Computed values

C22H24Er2O16 [P-1] was studied in r2SCAN+rVV10, where its shear modulus G equals 10.8 GPa, its Young modulus equals 29.3 GPa, its Poisson's ratio ν equals 0.35, its ρ equals 2.41 g/cc, its incompressibility K equals 30.3 GPa and its universal anisotropy equals 5.3.
Ba2 Nb1 O6 Rh1 [Fm-3m] was studied in DFT (r2SCAN), where its frequency of the uppermost O NQR line equals 1.51 MHz.
C24H19NO5S [P1] was studied in r2SCAN+rVV10, where its DOS effective mass m_d* of the conduction band equals 7.5 m0, its conduction band effective density of states N_c at 300 K equals 5.2e+20 per cm³, its gap to the next-higher conduction band equals 0.09 eV, its effective mass of a hole (m*_h) equals 13 m0, its m_dh* equals 10 m0 and its valence band effective density of states N_v at 300 K equals 8.2e+20 per cm³.
Within DFT (r2SCAN), V12CuGe3 [Pmmm] is found to have a plasma frequency ω_p of 1.87 eV, an RMS Fermi velocity of 1.30 ×10⁵ m/s, a ρ·λ of 19.9 ×10⁻¹⁶ Ω m², a smallest principal plasma frequency of 1.77 eV, a largest principal plasma frequency of 1.98 eV and a ρλ along the most favorable axis of 18.5 ×10⁻¹⁶ Ω m².
Within DFT (r2SCAN), Ga1 La1 Pd1 Y1 [Amm2] is found to have a formation energy of -0.7 eV atom⁻¹.
Within DFT (r2SCAN), Au1 Rh2 Y3 Zn3 [P-62m] is found to have a n(Zn 3d) per atom summed over filled states of 10 and a Zn 3d-band center vs. E_F (occupied states) of -7.34 eV.
Within r2SCAN shifted to the HSE06 gap, Ca1 F5 Y1 [C2/c] is found to have a direct absorption onset at α = 1 μm⁻¹ of 9.55 eV, a calculated optical absorption onset relative to E_g of 0.11 eV, a direct absorption onset at α = 10 μm⁻¹ of 10.32 eV, a coefficient of direct absorption for 589 nm light of 0.00 per μm and an ideal solar cell efficiency η (thickness L = 0.5 μm, direct absorption) of 0.0 %.
Pd31 Si12 [P321] was studied in DFT (r2SCAN), where its average Bader charge of Pd equals -0.33 e and its average Bader charge of Si equals 0.85 e.
CdSO4 [Cmcm] was studied in DFT (r2SCAN), where its average Bader volume of Cd equals 14.3 Å^3, its average Bader volume of S equals 3.6 Å^3 and its average Bader volume of O equals 15.0 Å^3.
Within hybrid DFT (HSE06), ordered AuTe1.5Se0.5 [P-1] is found to have a calculated E_g (with SOC) of 0.00 eV.
Within DFT (r2SCAN), Co1 K1 Np1 S3 [P2_1/m] is found to have an absolute local spin moment on Co including SOC of 2.06 μB and an absolute local spin moment on Np including SOC of 3.00 μB.
Within r2SCAN+U, Co1 Li2 O7 P2 [C2/c] is found to have a DOS effective mass m_d* of the conduction band of 36 m0, a conduction band effective density of states N_c at 300 K of 5.5e+21 per cm³, a gap to the next-higher conduction band in the same spin channel of 0.06 eV, an effective mass of a hole (m*_h) of 16 m0, a m_dh* of 12 m0 and a valence band effective density of states N_v at 300 K of 1.1e+21 per cm³.